Simulation summary

crystal & space group & system & functional & remark & result \\
\hline
β-Si$_{3}$N$_{4}$(0001) surface terminated with 6.0 OH and 6.0 NH per nm² & - & band of the bend of NH bonded to two Si (mixed with the antisymmetric Si-N stretch of NH bonded to two Si; the higher in wavenumber of 2 such; 9 modes per cell), cell area 1.5 nm² & DFT-PBEsol & not checked against measurements; rough, from few k-points & infrared intensity per cell, sum of the two in-plane polarizations 1800 km/mol \\
a free-standing (001) film of 6 cation layers cut from polar orthorhombic (Pca21) Hf0.5Zr0.5O2 & - & polar axis c, Hf and Zr in alternate planes, 1×2 cell, with 2 × (OH⁻ added on the positive face and H⁺ added on the negative face), doped with 2 N for O and 1 O vacancy per 53 Å² cell, dopants in the outermost cation layer at the polarization's positive face & one-shot HSE06 on r2SCAN+rVV10 orbitals and geometries & not checked against measurements; includes a lasting rearrangement of the host & dopant solution energy referenced to NH$_{3}$ (taken up) and H$_{2}$O (released) 2.000 eV per N \\
transition state of the gas-phase ligand exchange MoH2Cp2 + Al(CH3)2Cl → MoHCp2Cl + AlH(CH3)2 & - & via the spin-singlet route & ωB97X-D3(BJ) & - & imaginary frequency ν‡ (absolute value) 397 cm-1; net Hirshfeld charge on the first reactant moiety 0.41 e \\
Si(100) (2×1) reconstructed surface with every dimer atom capped by one H & - & reaction HfCpCl3 → Hf(C5H5)Cl2* + Cl* (opening one of the surface's Si-Si bonds; HfCpCl3 = trichloro(cyclopentadienyl)hafnium), 1.18 nm² supercell & r2SCAN+rVV10 & this method missed its lab check on barriers & energy barrier with respect to the adsorbed state 1.75 eV; transition-state energy referenced to the reactants at infinite separation 1.28 eV \\
densified amorphous SiO2 & - & one Ne atom, at one cell's lowest site, centred 2.77 Å from the nearest atom of the undisturbed glass, closest contact Ne to O 2.79 Å & PBE0-D3(BJ) on r2SCAN+rVV10 geometries & not checked against measurements; the glass is a bond-switching model & energy of solution from the gas phase (negative if energetically favourable) -0.03 eV \\
vacant O site in amorphous Ga–Zn oxide (Ga:Zn = 1:5) & - & number of atoms: 150, sample index: 7, Fermi level: CBM, reference: ½O$_{2}$ & DFT-r2SCAN & a learned potential made the glass; not checked against measurements; corrected for the glass's own relaxation & formation plus migration energy for long-range diffusion, from the lowest-energy site, charge state +2 3.51 eV \\
neutral Mn atom interacting with a neutral Y atom in vacuum & - & collision treated classically, repulsive wall only, lowest state found, as a function of relative translational energy & scalar-relativistic r2SCAN & not checked against measurements & diffusion cross section at 100 eV 3.63 Å²; diffusion cross section at 300 eV 2.35 Å²; diffusion cross section at 1000 eV 1.33 Å²; diffusion cross section at 3000 eV 0.675 Å² \\
Zr$_{5}$AgIn$_{3}$ & No. 193 & r2SCAN-relaxed structure & LAK + Boltzmann transport with a constant mean free path & the same calculation in r2SCAN missed its lab check; so anisotropic that a polycrystal's value can lie far from the mean & n$_{H}$(295 K) from the magnitude of the mean Hall coefficient 3.56 ×10²² cm⁻³; Hall mobility per nanometre of carrier mean free path (T = 295 K) 0.957 cm²/(V s) \\
the gas-phase dissociative electron attachment e⁻ + V(NMe2) → V⁻ + NMe2 & - & - & B2GP-PLYP-D3(BJ)//ωB97X-D3(BJ) & not checked against measurements & thermochemical threshold at 0 K 2.48 eV \\
InGaZnO$_{4}$ quenched into the amorphous state at 3 K ps⁻¹ & - & In atom (bonded to 5 O; 3.27 Å from the defect) at interstitial H (charge -1; as H on metal; nearest metals Zn at 1.8 Å, In at 2.0 Å, In at 2.4 Å, Ga at 2.7 Å and Ga at 2.7 Å) & DFT-r2SCAN & not checked against measurements; a learned potential made the glass; usually not the lowest form at this charge; without the cell's charged background, about 0.2 eV higher per unit of positive charge; with the core hole its sign may differ & initial-state In 1s binding energy relative to the average for indium in the defect-free film -0.22 eV; initial-state contribution to the In 1s binding energy shift, referenced to the same atom with no defect present 0.01 eV \\
gas-phase reaction Si(OH)3 → Si(OH)2 + OH & - & - & a collision-limit estimate on ωB97M(2)//PBE0-D3(BJ) & not checked against measurements & log10(k∞,max/s⁻¹) at 200 °C -18.5; log10(k∞,max/s⁻¹) at 300 °C -12.3; log10(k∞,max/s⁻¹) at 400 °C -8.0 \\
a-In-Ga-O (In:Ga = 1:2) containing an O_i defect & - & at a site where it rests at charge 0 as a peroxide ion, with O bonded to Ga at 2.01 Å, Ga at 2.10 Å, In at 2.45 Å, and O bonded to Ga at 1.94 Å, In at 2.33 Å & DFT-r2SCAN & a learned potential made the glass; not checked against measurements, and a related check on crystals missed; a single hole may be bound too weakly; one site in one model & (0/-) CTL below the CBM 0.69 eV; (-/2-) CTL below the CBM 1.29 eV; (0/-) CTL above the VBM 1.18 eV; (-/2-) CTL above the VBM 0.58 eV \\
Ca-Hf co-doped wurtzite Al$_{0.75}$Sc$_{0.25}$N with 8.33% Ca and 8.33% Hf on the cation sites & - & unstressed single-domain crystal, disorder represented by a single Al$_{28}$Sc$_{12}$Hf$_{4}$Ca$_{4}$N$_{48}$ quasirandom cell & DFT (LDA) & not checked against measurements & stiffness tensor element c$_{11}$ 276 GPa; stiffness tensor element c$_{12}$ 156 GPa; stiffness tensor element c$_{13}$ 138 GPa; stiffness tensor element c$_{33}$ 168 GPa; stiffness tensor element c$_{44}$ 95 GPa \\
Σ5 (110)/(7-10)[001] asymmetric tilt grain boundary in bcc Mo & - & - & DFT-r2SCAN & - & smallest distance between two Mo atoms 2.50 Å \\
Co(0001) slab carrying a complete H adlayer in the fcc hollows & - & aniline adsorbed, 0.84 nm² supercell & RPBE//r2SCAN+rVV10 & not checked against measurements & adsorption energy for molecular (undissociated) adsorption, negative if favourable 0.37 eV \\
CH$_{3}$C(CH$_{3}$)(O)NC(CH$_{3}$)N* → CH$_{3}$C(CH$_{3}$)NC(CH$_{3}$)N* + O* on Cu(111) & - & - & harmonic transition-state theory on r2SCAN+rVV10//rev-vdW-DF2 & the same calculation in rev-vdW-DF2 missed its lab check on barriers & log10 k$_{f}$(200 °C) in s⁻¹ 4.8; log10 k$_{f}$(300 °C) in s⁻¹ 6.2; log10 k$_{f}$(400 °C) in s⁻¹ 7.2; log10(k$_{rev}$/s⁻¹) at 300 °C, per site at unit coverages 6.9 \\
the aqueous equilibrium [Fe(H2O)6]³⁺ + C6H5N3 ⇌ [Fe(C6H5N3)(H2O)5]³⁺ + H2O & - & ligand, in any protonation state: benzotriazole & r2SCAN-D4/SMD//B3LYP-D4 with no outer waters & the same calculation in ωB97M-V/SMD missed its lab check; the method's mean absolute error on like measurements is 8.8 log units & log10 K$_{assoc}$ at T = 25 °C 1.4 \\
Si–Si backbond rupture by HF in an aqueous medium at a Si(100) site modeled as SiH(OH)-Si on an edge of a Si10 cage with H termination & - & 1 M etchant, 3 more waters treated explicitly, associative channel & ωB97M-V/C-PCM//B3LYP-D4 & this method missed its lab check & ΔG‡(25 °C, largest rise from reactants or any earlier minimum) 80.0 kJ mol⁻¹; log10 of the per-bond transition state theory rate in s⁻¹ at 25 °C in 1 M etchant -1.2 \\
gas-phase dissociative electron attachment e⁻ + InMe(OSiH3) → In(OSiH3)⁻ + CH3 & - & - & CCSD(T)//ωB97X-D3(BJ) & not checked against measurements & thermochemical threshold at 0 K 0.15 eV \\
neutral Rb atom interacting with a neutral Nb atom in vacuum & - & lowest-energy state found, with respect to the isolated atoms & scalar-relativistic PBE0 & not checked against measurements & pair interaction energy at an interatomic distance of 1.3 Å 59.63 eV; pair interaction energy at an interatomic distance of 1.4 Å 40.05 eV; pair interaction energy at an interatomic distance of 1.5 Å 26.96 eV; pair interaction energy at an interatomic distance of 1.6 Å 18.10 eV; pair interaction energy at an interatomic distance of 1.8 Å 8.031 eV; pair interaction energy at an interatomic distance of 2 Å 3.522 eV \\
Ga-doped rutile TiO$_{2}$ with 2 Ga replacing Ti and 1 O vacancy per 8 formula units & - & lowest-energy arrangement considered, 0% biaxial epitaxial strain, (001) film, space group Cm, No. 8 & DFT (LDA) & not checked against measurements & strain energy with respect to the stress-free structure 0.0 meV per formula unit; ⟨σ$_{∥}$⟩ (tension positive) 0.0 GPa \\
neutral C atom interacting with a neutral Ba atom in vacuum & - & lowest-energy state found, with respect to the isolated atoms & scalar-relativistic MP2 & not checked against measurements & pair interaction energy at an interatomic distance of 1 Å 63.67 eV; pair interaction energy at an interatomic distance of 1.1 Å 39.22 eV; pair interaction energy at an interatomic distance of 1.2 Å 23.62 eV; pair interaction energy at an interatomic distance of 1.3 Å 13.85 eV; pair interaction energy at an interatomic distance of 1.4 Å 7.738 eV; pair interaction energy at an interatomic distance of 1.5 Å 3.883 eV \\
(10$\bar{1}$4)-oriented FeCl$_{2}$ surface & - & reaction Fe(acac)2* → Fe vacancy + Fe(acac)2(g) at a top Fe atom (originally bonded to 5 Cl), 1.50 nm² surface cell & r2SCAN+rVV10 & not checked against measurements; includes a rearrangement of the surface; the vacancy's form may be peculiar to r2SCAN+rVV10 & ΔE$_{des}$ of the etch product 1.71 eV \\
HfO$_{2}$ & - & primary O recoil, baddeleyite-type monoclinic phase with a < b < c and β = 99°, 192-atom cell, T = 0 K, one run, primary knock-on atom bonded to 4 Hf, launched with 20.6 eV at ~3° off [$\bar{1}$00] and 43° from head-on with a bonded neighbour, aimed to miss the O atom 2.2 Å ahead by 1.2 Å & PBEsol on r2SCAN geometries & not checked against measurements; may be off, as a trajectory didn't conserve energy well & maximum potential energy along the trajectory relative to the perfect crystal 13.79 eV \\
SiC & No. 186 & 30° Shockley partial on (0001), 4H polytype, Burgers vector 1/3⟨1-100⟩, line along ⟨11-20⟩, glide plane (0001), core structure: shuffle set, without the glide set's core column, dipole array with cores 17 Å apart & DFT-r2SCAN & the same calculation in HSE06 missed its lab check; the cell has little or no gap, so it may not be converged; bands overlap or are partly filled & energy of the highest occupied state above the bulk valence band maximum, taken over both cores, for a bulk band gap of 2.61 eV 0.93 eV; E$_{LUMO}$ − E$_{VBM}$(bulk), lowest over both cores (bulk E$_{g}$ = 2.61 eV) 1.24 eV \\
the gas-phase dissociative ionization e⁻ + NbMe4 → NbMe3 + CH3⁺ + 2 e⁻ & - & - & ωB97M-V//ωB97X-D3(BJ) & not checked against measurements & thermochemical threshold at 0 K 12.65 eV \\
the aqueous equilibrium [In(H2O)6]³⁺ + CH2N5⁻ ⇌ [In(CH3N5)(OH)(H2O)4]²⁺ + H2O & - & ligand, in any protonation state: 5-aminotetrazolate & r2SCAN-D4/SMD//B3LYP-D4 with 12 explicit outer waters & the same calculation in ωB97M-V/SMD missed its lab check; the method's mean absolute error on like measurements is 1.9 log units & log10 K$_{assoc}$ at T = 25 °C 6.0 \\
GaN & No. 186 & substitutional S on the N site at the (11$\bar{2}$0) prismatic stacking fault, displacement vector 1/2[1$\bar{1}$01], charge state +1 & DFT-r2SCAN & not checked against measurements & ΔE$_{seg}$ (site adjacent to the fault plane, nearest position, negative = segregation favored) -0.327 eV \\
the aqueous cleavage of the Si-Cl bond of SiH3-Cl by water & - & 3 further explicit waters, in pure water, associative path & B3LYP-D4/C-PCM & this method missed its lab check & Gibbs free energy rise ΔG (25 °C, between the two barrier-defining points of ωB97M-V) 24.8 kJ mol⁻¹ \\
the gas-phase dissociative electron attachment e⁻ + GaMe2(CH2Ph) → GaMe2⁻ + CH2Ph & - & - & PBE0-D3(BJ)//ωB97X-D3(BJ) & not checked against measurements & thermochemical threshold at 0 K 1.74 eV \\
gas-phase ion-pair formation e⁻ + GeMe2(OH)2 → GeMe(OH)2⁺ + CH3⁻ + e⁻ & - & - & CCSD(T)//ωB97X-D3(BJ) & not checked against measurements & thermochemical threshold at 0 K 10.35 eV \\
a-Ga-Zn-O (cation ratio Ga:Zn = 2:1) & - & Ga atom (bonded to 4 O; to 5 O without the defect; 3.67 Å from the defect) at interstitial H (charge +1; as a hydroxyl; nearest metals Ga at 2.4 Å, Ga at 2.5 Å, Zn at 2.8 Å, Zn at 2.9 Å and Zn at 3.3 Å) & LAK on r2SCAN geometries & such values missed their lab check; a learned potential made the glass; includes a lasting rearrangement of the glass & ⁷¹Ga quadrupole coupling constant (C_Q) 14.5 MHz \\